| formula | system | theory | remark | result |
|---|---|---|---|---|
| bare Ge(100), with buckled dimers (p(2×2)) | O atom (in ClMoO2; bonded to Mo) of the adsorbed product of the step MoO2Cl2 → MoO2Cl* + Cl*, coverage 0.78 per nm² | r2SCAN ΔSCF on r2SCAN+rVV10 geometries | not checked against measurements; the product may have lower forms; less sure, as electrons probably drifted into a level that the hole pulls down | O 1s CLS vs. Mo-bonded O in gas-phase MoO2Cl2 -2.88 eV; O 1s final-state shift (screening part only) vs. Mo-bonded O in MoO2Cl2(g) -2.58 eV |
| gas-phase reaction MoO2Cl2 + HI → MoO2ClI + HCl | - | transition-state theory with Eckart tunneling on ωB97M-V//ωB97X-D3(BJ) | this method missed its lab check on rates | log10 of the high-pressure-limit rate constant (cm³ molecule⁻¹ s⁻¹) at 100 °C -22.7; log10 of the high-pressure-limit rate constant (cm³ molecule⁻¹ s⁻¹) at 200 °C -20.7; log10 of the high-pressure-limit rate constant (cm³ molecule⁻¹ s⁻¹) at 300 °C -19.4; log10 of the high-pressure-limit rate constant (cm³ molecule⁻¹ s⁻¹) at 400 °C -18.4 |
| amorphous Si3N4 with 4.3 F and 4.3 NH per nm² | etch step (*N)2SiF2 + H2O(g) → (*N)SiF2(OH) + *NH (H2O breaking the Si-N back bond; once the site has reacted with 1 HF), Si site, starting bonds (Å): F 1.58, F 1.58, N 1.73, N 1.74, cell 1.16 nm² | r2SCAN+rVV10 | its edge-sharing tetrahedra may be unusually reactive; one patch of a glass that a learned potential made; one site of one small amorphous model; the surface is metastable, as it has a lower form | length of the newly formed Si-O bond in the product 1.62 Å; length of the newly formed N-H bond in the product 1.01 Å |
| InP (indium phosphide) | Mn replacing In, q = -1, S = 5/2, without phonon–carrier scattering, n_def = 1×10²⁰ cm⁻³ | PBEsol (partly with r2SCAN force constants) + T-matrix and Boltzmann transport | the same calculation in r2SCAN missed its lab check on dopants that give free carriers; leaves out scattering by the defect's spin or reorientation; the change in the bonds probably reaches beyond the atoms calculated | average mass-only phonon-defect scattering rate at 0.5 THz 0.016 ns⁻¹; average mass-only phonon-defect scattering rate at 1 THz 0.32 ns⁻¹; average mass-only phonon-defect scattering rate at 1.5 THz 2.9 ns⁻¹; average mass-only phonon-defect scattering rate at 2 THz 20 ns⁻¹; average mass-only phonon-defect scattering rate at 3 THz 48 ns⁻¹ |
| missing O atom near the interface of amorphous Al2O3 with amorphous InGaZnO4 | 5.1 Å into the amorphous Al2O3 from interface 2, total charge +2, reaction: H in the O vacancy + H on a nearby anion → the vacancy + H2 | r2SCAN + harmonic transition-state theory | one path at one site in one model; only H's modes are counted; no tunnelling; not checked against measurements | deuterium kinetic isotope effect (kH/kD) on the forward rate constant at 125 °C 3.1; deuterium kinetic isotope effect (kH/kD) on the forward rate constant at 400 °C 2.1 |
| crystalline silicon (Fd-3m) doped to 1.5×10²¹ cm⁻³ with substitutional thallium (3.12 atomic percent) | periodic dopants in the neutral charge state, lattice vectors of the r2SCAN-relaxed undoped host, spin-orbit effects omitted | TASK on r2SCAN geometries | the same calculation in HSE06 missed its lab check | calculated energy gap change due to doping, between the band edges of host character -0.276 eV |
| W(NtBu)2(NMe2)2 adsorbed on amorphous InGaZnO4 with 6.9 OH per nm² | coverage 0.43 × 10¹⁴ cm⁻², molecular state | HSE06-D3//r2SCAN+rVV10 | not checked against measurements; partly dissociated, with a bond stretched by over 18%; one small patch, and a learned potential made the glass; the surface is metastable, as it has a lower form; a bond of the surface opens | energy of adsorption, negative when adsorption is favorable -2.12 eV |
| In-Ga-Zn oxide (amorphous, 2:3:1 metal atomic ratio) | Ga atom (neighbours O at 1.80, 1.87 and 2.09 Å; nearest metal Zn at 3.10 Å; 1.73 Å from the defect) with the most spin in its sphere at an O vacancy (charge +1; the missing O was bonded to 1 In and 2 Ga; nearest metals Ga at 1.7 Å, In at 2.1 Å, Ga at 2.3 Å, Ga at 3.2 Å and Ga at 3.7 Å) | LAK on r2SCAN geometries | not checked against measurements; a learned potential made the glass; the isotropic part lacks core polarization; this form is never the stable one in HSE06 | isotropic average Tr(A)/3 of the ⁶⁹Ga hyperfine tensor 2656 MHz; gallium-69 principal hyperfine value of least magnitude 2582 MHz; principal value of A(⁶⁹Ga) with the second-largest magnitude 2586 MHz; principal ⁶⁹Ga HFCC (largest in magnitude) 2800 MHz |